DFT results

Q: What does transition-state theory on rev-vdW-DF2//r²SCAN+rVV10 (no better than guessing on published processes) give for the initial uptake of (2,4-dimethylpentadienyl)(ethylcyclopentadienyl)ruthenium after the inhibitor acetic acid (100 Pa; a full layer wherever it stays) on bare Ru(0001) versus amorphous SiO2 with 4.1 OH per nm² (precursor at 10 Pa) (remark: this method missed its lab check on sticking probabilities; first steps on ideal surfaces, not a film's selectivity; one patch of a glass that a learned potential made; the slab has a lower form; this approach missed its lab check on selectivity; uptake on Ru(0001) is rough; uptake on SiO2 is rough)?
A: The lg of the substrate-to-substrate uptake rate ratio, Ru(0001) divided by SiO2, T = 150 °C is -26.3.